Task: estimate the r2SCAN result for an H atom (neighbours Ga at 1.61 Å (which has 3 O), Ga at 1.95 Å (4 O); nearest O at 2.58 and 2.63 Å) at an O vacancy holding one H (charge +1; as H on metal; the missing O was bonded to 3 Ga; nearest metals Ga at 1.7 Å, Ga at 2.1 Å, Ga at 3.0 Å, Ga at 3.0 Å and Zn at 3.1 Å) in non-crystalline Ga-Zn oxide of metal composition Ga:Zn = 2:1 (remark: such values missed their lab check, which had only other elements; a learned potential made the glass).
Answer: quadrupole coupling C_Q of ²H 0.065 MHz and field-gradient asymmetry η 0.29

Q: What does optB86b-vdW on r²SCAN geometries give for vacancy-assisted diffusion of substitutional Ir on N sites in TiAlN2 (space group I41/amd, #141) (an ordered alloy) (remark: not checked against measurements; activation energies built on it missed their lab check)?
A: The migration barrier (in all three dimensions) is 3.60 eV and the top of the highest hop in which the guest moves (above the lowest guest-vacancy pair) is 1.16 eV.

In experiments on Si (Fd-3m), the defect level below the conduction band is 0.24 eV (for Ir, acceptor, substitutional, DLTS).
Q: What does HISS give for Ir on Si's site in diamond cubic Si (space group Fd-3m) (net spin 1 μB at charge 0 and 0 μB at charge -1) (remark: this method missed its lab check)?
A: The transition level above valence band (0/-1) is 1.12 eV and the transition level below conduction band (0/-1) is 0.30 eV.

Task: estimate the HSE06 result for a defect pair of Hf-site Ta and Hf-site Mg (Ta(Hf)–Mg(Hf)) in ordered Hf0.5Zr0.5O2 (space group Pc, #7) (polar orthorhombic phase, Hf and Zr in alternate (001) planes, charge 0, spin 1/2, about C1 symmetry, nucleus: Mg with 6 O at 2.08 to 2.29 Å, part of the defect, 2.1 Å from the atom with the most spin).
Answer: quadrupole coupling eQVzz/h of ²⁵Mg 4.31 MHz, field-gradient asymmetry η 0.45, net spin on the atom (in its Voronoi cell) -0.004 electrons, net s spin on the atom (in its PAW sphere) -0.001 electrons and net p spin on the atom (in its PAW sphere) -0.001 electrons

Q: What does r2SCAN give for Ca on Os's site in OsAl (space group Pm-3m)?
A: The Bader charge of Ca is 1.13 e, the magnetic moment of Ca is 0 μB, the relaxation volume is 11.9 Å³, the shortest Ca-Al distance is 2.78 Å and the shortest Ca-Os distance is 2.99 Å.

Q: What does ωB97M-V/SMD//B3LYP-D4 give for OH⁻-induced splitting of In(OH)F(H2O)-NHIn(OH)2(H2O) (InN model cluster) at its In–N bond under aqueous conditions (3 further explicit waters, etchant at 1 mol/L, hydrolysis) (remark: this method missed its lab check; the change with temperature is unreliable; the metal has fewer neighbors than in many solids, so may react far more easily than its film; the metal may hold too few waters; ωB97M-V's barriers on metals are below measured ones; forms with a further bridge, which can be much lower, were left out)?
A: The Gibbs energy barrier at 80 °C (largest rise from the reactants or any minimum reached first) is 68.1 kJ/mol and the log10 of the Eyring rate per bond in s⁻¹ (80 °C, 1 mol/L of etchant) is 2.8.

Task: estimate the r²SCAN+rVV10 result for the reaction Cu* + 2 Cl* + 2 CH3SH(g) → Cu vacancy + Cu(SCH3)2(g) + 2 HCl(g) at a top Cu atom (originally bonded to 4 Cl) on CuCl2(001) (1.67 nm² cell) (remark: this method missed its lab check on which materials etch; a lower magnetic state may exist).
Answer: overall reaction energy per atom removed 3.58 eV

Q: What does TASK give for N on Si's site with added H near the interface of SiO2 on Si0.75Ge0.25(001) strained to Si (2.4 Å into the Si0.75Ge0.25 from interface 1) (remark: one site in one model; shallow levels aren't counted; includes a wider rearrangement of the stack)?
A: The stable charge with the Fermi level at the VBM of Si0.75Ge0.25 is 0.00 e and the stable charge with the Fermi level at the CBM of Si0.75Ge0.25 is -1 e.

Q: What does rev-vdW-DF2 give for the surface reaction HCOOH(ads) → HCO(ads) + OH(ads) on CH2CHCH2-covered Ru(0001) (2.9 CH2CHCH2 per nm²) (1.02 nm² cell)?
A: The C-O distance in the transition state (breaking bond) is 1.94 Å, the magnitude of the transition state's imaginary frequency (rigid slab) is 263 cm-1, the net Bader charge on the adsorbate in the transition state is -0.84 e and the zero-point correction to the forward barrier is -0.04 eV.

Q: What does r²SCAN ΔSCF on r²SCAN+rVV10 geometries give for an N atom (in C8H21N2Si; bonded to H, C and Si; donating an H bond to O) of reacted SiH2(NHtBu)2 (split into C8H21N2Si (on Cu and O) and OH (with O from the slab, with no bond to the surface)) on clean (111)-oriented Cu2O surface (coverage 0.81 per nm²) (remark: not checked against measurements; another termination may be more stable; the surface is metastable, as it has a lower form; includes a rearrangement of the slab; other products may be lower)?
A: The core-level N 1s binding-energy shift (relative to N bonded to H, C and Si in gaseous SiH2(NHtBu)2) is 0.01 eV, the initial-state part of the N 1s shift (relative to N bonded to H, C and Si in gaseous SiH2(NHtBu)2) is 1.52 eV and the final-state (screening) part of the N 1s shift (relative to N bonded to H, C and Si in gaseous SiH2(NHtBu)2) is -1.51 eV.

Task: estimate the r²SCAN with semicore states result for an O atom (bonded to 3 Ga at 1.83 to 1.94 Å) in amorphous In-Ga-Zn oxide (In:Ga:Zn = 1:4:1) (defect-free, quenched sample 3) (remark: such values missed their lab check; a learned potential made the glass).
Answer: quadrupole coupling C_Q of ¹⁷O 4.52 MHz

Q: What does HSE06 on r²SCAN+rVV10 geometries give for layered hexagonal (held flat) AlN with Zn on 16.7% of the cation sites and Si on 16.7% of the cation sites (clamped to the wurtzite phase's (0001) plane at 0% biaxial strain, one quasi-random Al32Zn8Si8N48 cell) (remark: not checked against measurements)?
A: The highest filled level relative to the wurtzite film's (aligned at the anions) is 0.47 eV and the lowest empty level relative to the wurtzite film's (aligned at the anions) is 0.46 eV.

Task: estimate the PBEsol + Landauer transport result for the fcc Ir Σ9 (221)[1-10] symmetrical tilt grain boundary containing Ru (substituting for Ir, 2.25 solute atoms per nm²) (remark: the same calculation in r2SCAN missed its lab check on pure metals' clean boundaries; may not be converged).
Answer: specific resistance added to the clean boundary's 0.021 fΩ m², specific resistance 0.631 fΩ m², mean electron reflection probability 55.5 % and Landauer conductance per area 0.8795 ×10¹⁵ S/m²

Q: What does HSE06 give for an interstitial Ni atom (Ni(i)) in α-aluminum oxide (charge -1, spin 1/2, about C1 symmetry, nucleus: Ni with 3 O at 1.97 to 2.22 Å and 4 Al at 2.18 to 2.28 Å, part of the defect and with the most spin) (remark: not checked against measurements; this charge is never the stable one)?
A: The quadrupole coupling eQVzz/h of ⁶¹Ni is 25.2 MHz and the field-gradient asymmetry η is 0.52.

Q: What does r²SCAN + T-matrix give for In-site Hf (Hf(In)) in ZnInGaO4 (indium gallium zinc oxide) (space group R3m, #160) (ordered model, charge +1) (remark: not checked against measurements; the defect's scattering is probably a little low; a charged defect's resonance can depend on the cell's size; the real, disordered material conducts heat much less well)?
A: The lowest resonant phonon-scattering frequency (sharp or broad, from the scattering phase shifts) is 1.4 THz.

Q: What does rev-vdW-DF2//r²SCAN+rVV10 give for the etch step *Zr + *OH + HF(g) + H2O(g) → *Zr-F + H2O(g) + H2O(g) (HF turning OH into H2O, with H2O as the proton's relay) on hydroxyl-covered monoclinic ZrO2(001) bearing 7.5 μ-OH per nm² (1.07 nm² cell) (remark: not checked against measurements; the barrier may be largely the molecule's release from another site)?
A: The activation barrier (from the adsorbed state) is 0.46 eV, the transition-state energy (relative to the separated reactants) is -1.03 eV and the reverse barrier (from the adsorbed products) is 0.18 eV.

Q: What does HISS give for Al-site Pt (Pt(Al)) in AlN (aluminum nitride) (net spin 2 μB at charge -1 and 1 μB at charge -2)?
A: The mass-weighted displacement ΔQ between the charge states (-1/-2) is 5.59 amu^½ Å and the largest displacement of an atom between the charge states (-1/-2) is 0.38 Å.

Q: What does r2SCAN give for Sn on Ge's site next to a vacancy of Si in zinc-blende SiGe (space group F-43m) (an ordered alloy, in its lowest form at each charge) (remark: the spin is unsure; not checked against measurements)?
A: The transition level above valence band (0/-1) is 0.31 eV, the pressure coefficient of the transition level's height above the valence band (0/-1) is -7 meV/GPa and the pressure coefficient of the transition level's depth below the conduction band (0/-1) is -10 meV/GPa.

Task: estimate the transition-state theory with Eckart tunneling on PBE0-D3(BJ)//ωB97X-D3(BJ) result for the protonolysis reaction HfI4 + CH3CH(CH3)OH → Hf(CH3CH(CH3)O)I3 + HI in the gas phase (remark: the same calculation in ωB97M-V missed its lab check on rates).
Answer: log10 of the rate constant in cm³ molecule⁻¹ s⁻¹ (100 °C, high-pressure limit) -14.1, log10 of the rate constant in cm³ molecule⁻¹ s⁻¹ (200 °C, high-pressure limit) -14.2, log10 of the rate constant in cm³ molecule⁻¹ s⁻¹ (300 °C, high-pressure limit) -14.3 and log10 of the rate constant in cm³ molecule⁻¹ s⁻¹ (400 °C, high-pressure limit) -14.3

Task: estimate the r2SCAN result for chlorine-doped rutile GeO2 (P42/mnm), 1.04% O-site substitution, 7.5×10²⁰ cm⁻³ (periodic array of neutral dopants, at the undoped r2SCAN lattice, no spin-orbit coupling) (remark: not checked against measurements).
Answer: Fermi level above the conduction band edge 0.878 eV

Task: estimate the PBEsol on HSE06 geometries result for an N dangling bond (backed by three Ga) with O in place of the N (charge 0; 1.2 Å into the GaN from the interface at the N face (000-1) of GaN; nearest its centre are O at 0.0 Å, Ga at 1.9 Å and Ga at 1.9 Å) in a stack of Al2SiO5 on GaN(0001) (remark: atoms' shifts narrowly missed their lab check; one small model of the interface).
Answer: initial-state Ga 2p binding-energy shift caused by the defect (mean over 3 atoms 1.9 Å from the defect's centre) 0.06 eV, initial-state N 1s binding-energy shift caused by the defect (mean over 3 atoms 3.0 Å from the defect's centre) -0.03 eV, initial-state Ga 2p binding-energy shift caused by the defect (one atom 3.0 Å from the defect's centre) -0.01 eV, initial-state N 1s binding-energy shift caused by the defect (mean over 2 atoms 3.1 Å from the defect's centre) 0.08 eV, initial-state N 1s binding-energy shift caused by the defect (mean over 4 atoms 3.2 Å from the defect's centre) 0.08 eV and initial-state O 1s binding-energy shift caused by the defect (one atom 3.3 Å from the defect's centre) -0.12 eV

Q: What does harmonic transition-state theory on optB88-vdW//rev-vdW-DF2 give for the surface reaction Al(CH3CH(CH2)CH3)(C5H5)* → Al(CH3CH(CH2)CH3)* + C5H5* on IrAl(110) (Al/Ir termination) (remark: the same calculation in rev-vdW-DF2 missed its lab check on barriers; an adsorbate's ring lies on the surface, and has nearly left its metal; the saddle is mainly another motion than the bond's breaking)?
A: The log10 of the forward rate constant in s⁻¹ (200 °C) is 5.6, the log10 of the forward rate constant in s⁻¹ (300 °C) is 7.0 and the log10 of the forward rate constant in s⁻¹ (400 °C) is 8.0.

Task: estimate the r2SCAN result for Rh at the Σ19 (116)[1-10] symmetric tilt grain boundary in bcc Mo (one solute atom per 0.61 nm²) (remark: not checked against measurements).
Answer: free-surface segregation energy from a substitutional site in bulk Mo (negative if bound) (solute left where the cleavage finds it) -1.56 eV

Task: estimate the r2SCAN result for Cd-site Ta (Ta(Cd)) in CdTe (cadmium telluride) (charge +3).
Answer: Bader charge of Te (mean over 4 atoms 2.6 Å from the defect's centre) -0.64 e and Bader charge of Cd (mean over 11 atoms 4.8 Å from the defect's centre) 0.60 e

Q: What does TASK on r²SCAN+rVV10 geometries give for 2H-WSe2 (P63/mmc) with Fe on 4.17% of the W sites (6.7×10²⁰ cm⁻³) (bulk layered crystal, periodic array of neutral dopants, at the undoped r2SCAN+rVV10 lattice, site symmetry -6m2, no spin-orbit coupling) (remark: not checked against measurements; another form is close in energy, and other methods may prefer it)?
A: The band velocity relative to the undoped band's (corrected for the array's band folding, conduction band, at the level that one electron per dopant would reach) is 0.93, the spectral weight kept by the unfolded band (conduction band, at the level that one electron per dopant would reach) is 78 %, the share of the band on Fe (conduction band, at the level that one electron per dopant would reach) is 11 % and the share of the band on the replaced atom before doping (conduction band, at the level that one electron per dopant would reach) is 3.2 %.

Q: What does HSE06 give for Au on Ti's site in tetragonal SrTiO3 (space group I4/mcm) (charge 0, spin 1/2, about C1 symmetry, nucleus: Sr with 12 O at 2.62 to 2.97 Å, 3.38 Å from the atom with the most spin) (remark: this charge is never the stable one; some of the distortion may be the host's own; the isotropic part lacks core polarization)?
A: The isotropic ⁸⁷Sr hyperfine coupling a is 0.73 MHz and the axial ⁸⁷Sr hyperfine coupling b (A∥ = a + 2b) is -0.02 MHz.

Q: What does r²SCAN on r²SCAN+rVV10 geometries give for a surface N atom (bonded to 3 Ga, and to C of the adsorbate; level with the adsorbate-free surface's top heavy atom) beside reacted W(CO)6 (split into C6O5W (on Ga and N) and O (on Ga)) on bare GaN(10-10) (coverage 1.01 per nm²) (remark: other products may be lower)?
A: The Bader charge of N (ground state) is -1.49 e and the Bader charge of N (with the core hole, counting its charge) is -1.31 e.

Task: estimate the optB88-vdW//rev-vdW-DF2 result for SiH3CH3 on Si-terminated C54 TiSi2(111) with preadsorbed CH3CH(CH3)O (4.4 nm⁻²) (1.36 nm² cell) (remark: the same calculation in rev-vdW-DF2 missed its lab check on clean surfaces; the surface itself rearranges; the layer rearranges into a lower form than its reference; an adsorbed state may be short-lived; the search may have missed a lower arrangement of the layer).
Answer: adsorption energy (negative if bound) -0.29 eV

Task: estimate the optB86b-vdW on r²SCAN geometries result for Rh diffusion via vacancies in NbC (niobium monocarbide) (space group Fm-3m, #225) (on C's site, paired with a vacancy of C) (remark: the same calculation in r2SCAN missed its lab check).
Answer: activation energy of diffusion at a fixed vacancy concentration 2.73 eV

Task: estimate the harmonic transition-state theory on r²SCAN+rVV10//rev-vdW-DF2 result for the reaction Si2H6* → 2 SiH3* on Ru/Si-terminated CsCl-type RuSi(110) precovered with 6.2 CO per nm² (0.97 nm² cell) (remark: the same calculation in rev-vdW-DF2 missed its lab check on clean surfaces' barriers; an adsorbate has partly split; an adsorbed state may be short-lived; it may split as it lands).
Answer: log10 of the forward rate constant in s⁻¹ (200 °C) 5.0, log10 of the forward rate constant in s⁻¹ (300 °C) 6.4 and log10 of the forward rate constant in s⁻¹ (400 °C) 7.3

Task: estimate the harmonic transition-state theory on r²SCAN+rVV10//rev-vdW-DF2 result for the reaction Al(CH3CH(CH2)CH3)3* → Al(CH3CH(CH2)CH3)2* + CH3CH(CH2)CH3* on Al-terminated RuAl(100) precovered with 2.5 (Cp) per nm² (1.61 nm² cell) (remark: the same calculation in rev-vdW-DF2 missed its lab check on clean surfaces' barriers; may be too fast, as any rise to the separated fragments isn't counted).
Answer: log10 of the forward rate constant in s⁻¹ (200 °C) 1.9, log10 of the forward rate constant in s⁻¹ (300 °C) 3.5, log10 of the forward rate constant in s⁻¹ (400 °C) 4.7 and log10 of the reaction probability per collision from the gas (300 °C, if the layer doesn't block it) -7.4

Q: What does PBEsol give for P42/nmc tetragonal ZrO2 containing 3.12% germanium and 3.12% tin on the metal sites (stress-free, one quasi-random Zr30GeSnO64 cell) (remark: not checked against measurements)?
A: The shortest edge of the pseudocubic cell is 5.066 Å, the middle edge of the pseudocubic cell is 5.068 Å and the longest edge of the pseudocubic cell is 5.184 Å.